Calculated properties

[LAK ΔSCF on r2SCAN geometries] non-crystalline In2O3, O atom (neighbours In at 2.05 Å (which has 4 O), In at 2.14 Å (4 O), In at 2.24 Å (6 O), In at 2.51 Å (6 O); 1.92 Å from the defect) at an O vacancy with one H 3.8 Å away (charge -1; as H on metal; the missing O was bonded to 3 In; the metals nearest to the vacant site are In at 1.8 Å, In at 1.9 Å, In at 2.2 Å, In at 3.5 Å and In at 3.5 Å) (remark: not checked against measurements; a learned potential made the glass; it may ionize in a larger cell; metals trap two of the electrons, and in HSE06 such forms are almost never as stable as charge +1; without the cell's charged background, about 0.2 eV higher per unit of positive charge): O 1s binding energy relative to the average for oxygen in the defect-free film = -0.37 eV
[HSE06 ΔSCF on r2SCAN geometries] amorphous indium gallium zinc oxide with an atomic ratio of In:Ga:Zn = 3:2:1, O atom (neighbours Ga at 1.91 Å (which has 5 O), In at 2.19 Å (6 O), In at 2.20 Å (5 O), In at 2.23 Å (5 O); 2.5 Å from the defect) at interstitial H (charge -1; as H on metal; nearest metals In at 1.8 Å, In at 2.2 Å, Zn at 2.8 Å, In at 3.2 Å and Ga at 3.4 Å) (remark: not checked against measurements; a learned potential made the glass; usually not the lowest form at this charge; without the cell's charged background, about 0.2 eV higher per unit of positive charge): O 1s binding energy relative to the average for oxygen in the defect-free film = -0.60 eV